Calculations on the gas-phase ion-pair formation e⁻ + GeCl3(NMe2) → GeCl2(NMe2)⁺ + Cl⁻ + e⁻ with ωB97M-V//ωB97X-D3(BJ) (remark: not checked against measurements) yield a reaction threshold energy from thermochemistry at 0 K of 7.57 eV.